Computed values

Compound & Symmetry & Case & Theory & Remark & Result \\
\hline
gaseous SiF(OH)⁺ & - & doublet, cation of: fluoro(hydroxo)silicon & ωB97X-D3(BJ) & - & harmonic wavenumber (mode 1 of 6 in ascending order) 302 cm-1; harmonic wavenumber (mode 2 of 6 in ascending order) 408 cm-1; harmonic wavenumber (mode 3 of 6 in ascending order) 618 cm-1; harmonic wavenumber (mode 4 of 6 in ascending order) 947 cm-1; harmonic wavenumber (mode 5 of 6 in ascending order) 1136 cm-1; harmonic wavenumber (mode 6 of 6 in ascending order) 3798 cm-1 \\
alpha-Al2O3 & R-3c & C on Al's site next to Ca on Al's site, charge 0, C1 symmetry, local vibrational mode: the 3rd highest of 3, mostly of atoms other than the defect's C & HSE06 at r²SCAN's lattice & its lab check passed, but had no case like this & harmonic wavenumber 1105 cm-1 \\
gaseous PHBr & - & name: bromohydridophosphorus & ωB97X-D3(BJ) & - & harmonic wavenumber (mode 1 of 3 in ascending order) 440 cm-1; harmonic wavenumber (mode 2 of 3 in ascending order) 869 cm-1; harmonic wavenumber (mode 3 of 3 in ascending order) 2425 cm-1 \\
diamond cubic silicon & Fd-3m & C–H defect pair (C$_{i}$–H$_{i}$), charge 0, C1 symmetry, local vibrational mode: the 3rd highest of 7, a bend or wag of H across its bond to C & PBEsol at r²SCAN's lattice & - & harmonic wavenumber (64-site cell, one k-point) 878 cm-1 \\
4H-silicon carbide & - & B at an interstitial site, 4H polytype, charge +3, C3v symmetry, local vibrational mode: the 2nd highest of 2, 2-fold degenerate, in a phonon gap & RPBE at r²SCAN's lattice & its lab check passed, but had no case like this & harmonic wavenumber 649 cm-1 \\
alpha-cristobalite SiO$_{2}$ (101) surface carrying 4.9 × 10¹⁴ single silanols/cm² & - & band of the skeletal bend at N bonded to two C and Hf (mixed with the Hf-N stretch of N bonded to two C and Hf; rock of CH3 bonded to N; one mode per cell) at the reacting site before the step O-Hf(C5H5)(NMe2)2* → O-HfH(C5H5)(NMe2)* + MeN=CH2 (earlier: HfCp(NMe2)3 binds at O-H and loses NMe2 as HNMe2), 1.6 nm² supercell & r²SCAN+rVV10 & such values missed their lab check in r2SCAN+rVV10 & harmonic wavenumber 498 cm-1; harmonic wavenumber with D in place of H 438 cm-1 \\
bare AlN(10-10) & - & band of the C-H stretch of CH3 bonded to Al and Si (one mode per cell) at the reacting site after the step SiMe3(NMe2) → SiMe3* + NMe2*, 0.9 nm² supercell & rev-vdW-DF2 & the product may have lower forms & harmonic wavenumber 2964 cm-1 \\
monoclinic zirconia & - & C–Mg defect pair (C$_{O}$–Mg$_{Zr}$), charge +4, at a 3-fold site of O, C1 symmetry, local vibrational mode: the 3rd highest of 3, mostly of atoms other than the defect's C & r2SCAN & its lab check passed, but had no case like this & harmonic wavenumber 1088 cm-1; harmonic wavenumber (¹³C in place of ¹²C at the defect's C) 1086 cm-1 \\
β-Si3N4(0001) with 6.0 NH2 and 6.0 NH per nm² & - & band of the antisymmetric N-H stretch of NH2 bonded to Hf (one mode per cell) at the reacting site after the step N-HfCl3* + NH3 → N-HfCl2(NH2)* + HCl (earlier: HfCl4 binds at N-H and loses Cl as HCl), 1.5 nm² cell & rev-vdW-DF2 & such values missed their lab check in r2SCAN+rVV10; the product may have lower forms & harmonic wavenumber 3421 cm-1 \\
gaseous SbFCl⁺ & - & singlet, cation of: chlorofluoroantimony & ωB97X-D3(BJ) & - & harmonic wavenumber (mode 1 of 3 in ascending order) 196 cm-1; harmonic wavenumber (mode 2 of 3 in ascending order) 469 cm-1; harmonic wavenumber (mode 3 of 3 in ascending order) 722 cm-1 \\
wurtzite gallium nitride & P6$_{3}$mc & B–vacancy defect pair (B$_{Ga}$–Vac$_{Ga}$), charge -3, C1 symmetry, local vibrational mode: the 3rd highest of 6 found about its light atoms, in a phonon gap & PBEsol at r²SCAN's lattice & its lab check passed, but had no case like this; the defect has a further local mode, which wasn't calculated; further local modes may be missing & harmonic wavenumber 511 cm-1 \\
hydroxyl-terminated monoclinic HfO$_{2}$(-111) with 2.3 terminal and 2.3 bridged OH per nm² & - & band of the bend of OH bonded to two Hf (the highest in wavenumber of 3 such; one mode per cell) at the reacting site before the step O-HfCl3* + H2O → O-HfCl2(OH)* + HCl (earlier: HfCl4 binds at O-H and loses Cl as HCl), 1.3 nm² supercell & PBEsol & such values missed their lab check in r2SCAN+rVV10 & harmonic wavenumber 733 cm-1 \\